Calculated properties

[PBE] zinc-blende indium(III) arsenide, P on the As site, 1 in 16: substitution energy E_sub = 0.1 eV
[SevenNet-l3i5 (machine-learned potential)] TiNbCo4 (F-43m), Mo substituting for Nb, 1 in 4: substitution energy E_sub = 0.3 eV
[BLYP] tetragonal PtCuAl₂ (P4mm), Ni on the Pt site, 1 in 8 (remark: doubtful: it includes the strain energy of another functional's geometry): substitution energy E_sub = 0.6 eV
[r2SCAN] rock-salt PbTe (Fm-3m), Ag substituting for Pb, 1 in 16 (remark: doubtful: it includes the strain energy of another functional's geometry): substitution energy E_sub = 1.5 eV
[WC] LiGaSe2 (P-4m2), Cd substituting for Li, 1 in 8 (remark: doubtful: it includes the strain energy of another functional's geometry): substitution energy E_sub = 2.0 eV
[r2SCAN] Mg3S2Se (P-3m1), P substituting for Se, 1 in 4 (remark: doubtful: it includes the strain energy of another functional's geometry): substitution energy E_sub = 2.6 eV
[PET-MAD-S 1.6 (machine-learned potential)] rhombohedral ordered Hf₁.₅Zr₀.₅MoN₃ (R3), Pb on the Zr site, 1 in 4: substitution energy E_sub = 6.0 eV
[r2SCAN+rVV10] cubic LiMg₂Ga (Fm3̄m), Al on the Li site, 1 in 8 (remark: doubtful: it includes the strain energy of another functional's geometry): substitution energy E_sub = 1.0 eV
[PBE+D3(BJ)] trigonal ordered Ta₀.₇₅Nb₀.₂₅S₁.₇₅Se₀.₂₅ (P3m1), I on the Se site, 1 in 4: substitution energy E_sub = -0.1 eV
[PET-OMat-S (machine-learned potential)] fluorite-type PtGa₂, Al on the Ga site, 1 in 16: substitution energy E_sub = -0.5 eV
[rVV10] rhombohedral ordered Sc₀.₄In₀.₄Ga₀.₂N (R3m), S on the N site (next to 3 In and 3 Sc), 1 in 20 (remark: doubtful: it includes the strain energy of another functional's geometry): substitution energy E_sub = 1.4 eV
[r2SCAN] monoclinic ordered Ge₀.₅Si₂.₅N₄ (Pm), Se on the N site (site 7 of 8), 1 in 16 (remark: doubtful): substitution energy E_sub = 6.5 eV
[LDA] SnSi4C2Ge3 (Cm), P substituting for Ge (site 3 of 3), 1 in 9 (remark: doubtful: it includes the strain energy of another functional's geometry): substitution energy E_sub = -0.3 eV
[r2SCAN] tetragonal Ba₂F₂BrCl (P4mm), Se on the Cl site, 1 in 4 (remark: doubtful: it includes the strain energy of another functional's geometry): substitution energy E_sub = 3.3 eV
[r2SCAN] monoclinic calcium acetylide-II, N on the C site, 1 in 16: substitution energy E_sub = -1.3 eV
[PBE] hexagonal MnTaSe₂Te₂ (P6̄m2), Pb on the Mn site, 1 in 4 (remark: not the ground state; doubtful: it includes the strain energy of another functional's geometry): substitution energy E_sub = 1.9 eV
[PBEsol] BeZnO2 (P3m1), Al substituting for Zn, 1 in 9 (remark: doubtful: it includes the strain energy of another functional's geometry): substitution energy E_sub = -1.9 eV
[SevenNet-l3i5 (machine-learned potential)] C15b ZrNi₅, Nb on the Zr site, 1 in 4: substitution energy E_sub = 1.0 eV
[r2SCAN+D3(BJ)] monoclinic Al₃PAsSb (Cm), Ge on the Sb site, 1 in 6 (remark: doubtful: it includes the strain energy of another functional's geometry): substitution energy E_sub = 0.8 eV
[r2SCAN] chalcopyrite copper indium diselenide (I4̄2d), Cd on the In site, 1 in 8: substitution energy E_sub = 0.3 eV
[r2SCAN] Ge2Si3 (P-1), Sb substituting for Si (next to 3 Ge and 1 Si), 1 in 18 (remark: doubtful: it includes the strain energy of another functional's geometry): substitution energy E_sub = 1.1 eV
[PBEsol] rhombohedral MnSe (manganese(II) selenide) (R3̄m), Te on the Se site, 1 in 14: substitution energy E_sub = 0.8 eV
[PBE+D3(BJ)] 1T-titanium(IV) sulfide, Bi on the Ti site, 1 in 9: substitution energy E_sub = 4.5 eV
[r2SCAN+rVV10] orthorhombic Ba₂SrZr₂SnO₉ (Cmmm), N on the O site (site 2 of 4), 1 in 18 (remark: doubtful: it includes the strain energy of another functional's geometry): substitution energy E_sub = 5.3 eV